With r2SCAN, averaged at 300 K, over all directions, we obtain for β-Si3N4 [P63/m] a direction-averaged hole mass of 1.10 m_0. Calculations on VOF2 [Cc] (temperature: 300) with Boltzmann equation in PET-OMat, on a structure that the potential relaxed and DFT didn't (remark: without scattering by spins) yield a b-axis lattice thermal conductivity at 300 K (machine-learned interatomic potential, phonon BTE) of 7.51 W/(m·K) and a c-axis κ_lat at 300 K from Boltzmann transport with a machine-learned force field of 8.43 W/(m·K). Calculations on Tb2GeSi [Amm2] with r2SCAN yield a ratio of the second-largest to the largest principal plasma energy of 0.53, a solar absorptivity of a planar surface of 53 %, a luminous transmittance in daylight (10 nm film) of 31 %, a −ε′/ε″ (633 nm) of 0.00, a reflectivity at 633 nm of 43 % and a ΔR between polarizations at 633 nm of 8 points. Calculations on MnNi6Ge [Fm-3m] with r2SCAN yield a ratio of the second-largest to the largest principal plasma energy of 1, a solar absorptivity of a planar surface of 36 %, a luminous transmittance in daylight (10 nm film) of 16.8 %, a −ε′/ε″ (555 nm) of 0.23, a reflectivity at 555 nm of 62 % and a ΔR between polarizations at 555 nm of 0 points. Calculations on Sr3Ga2N4 [Pnna] with a photodiode's simulation (drift-diffusion, with HSE06's gap and AMSET on r2SCAN's bands) yield a photodiode cut-off frequency of 3.39 GHz, a bandwidth-efficiency product of 3.39 GHz, a saturation photocurrent per unit area of 379.3 A/cm² and a quantum efficiency at a wavelength of 355 nm of 100 %. With r2SCAN, we obtain for the (10-1) surface of Sc2Hf3Ge4 [P21/c] an E_vac − E_F of 3.62 eV. Calculations on C10N2SeF6 [P2_1] with r2SCAN yield an ion-clamped dielectric constant (r²SCAN) of 3.19. Calculations on a (110)-oriented PbBiVO5 surface [C2/m] with r2SCAN yield a surface energy per unit area of 0.34 J m-2. With r2SCANh, we obtain for sodalite-type Ca4Al6O12Te a V/N of 16.6 Å³ per atom. With r2SCAN, we obtain for MnPd6Sb [P4/mmm] (remark: the magnetic order is undecided) a magnetic moment of 0.00 μB/atom. With r2SCANh, we obtain for ordered Mg0.2Zn0.8O [Cmc2_1] a magnetic moment of 0.00 μB/atom. Calculations on chalcopyrite BeSiAs2 (temperature: 300, mass of: Be, mass: 43.5) with Boltzmann equation in r2SCAN+rVV10, with Be's mass set to 43.5 yield a directionally averaged κ_L at 300 K from the r2SCAN phonon BTE with one element's mass altered of 63.60 W/(m·K), a maximum directional κ_L at 300 K from the r2SCAN phonon Boltzmann transport equation with one element's mass modified of 65.53 W/(m·K), a r2SCAN BTE phonon thermal conductivity κ_ph in the direction of poorest heat conduction at 300 K, with one element assigned a different mass of 59.74 W/(m·K), a lattice thermal conductivity anisotropy κ_max/κ_min at 300 K with one element's mass changed (BTE, r2SCAN) of 1.10, a mean phonon thermal conductivity of the isotopically pure crystal at 300 K from the Boltzmann transport equation in r2SCAN, with the mass of one element altered of 63.81 W/(m·K) and a mean phonon Γ/ω at 300 K (r2SCAN BTE, atomic mass of one species altered) of 0.29 %.